* Ti₃VAl₂C₂ (P3m1), -1% (0001) biaxial strain: DFT (r2SCAN) volume 13 Å³ per atom
* Zr₃TiO₈ (P-4m2), P = 4 GPa: optB88-vdW calculated smallest direct gap 2.372 eV
* Zn2SSe (P-4m2), +1.5% biaxial strain in the (001) plane: DFT (r2SCAN) calculated band gap 2.1 eV
* Rb₂PtS₂ (Immm), [100] axis strained uniaxially by -2.4%: DFT-PBE longest distance from Rb to its first shell of neighbours 4.289 Å, mean transverse strain 0.659 %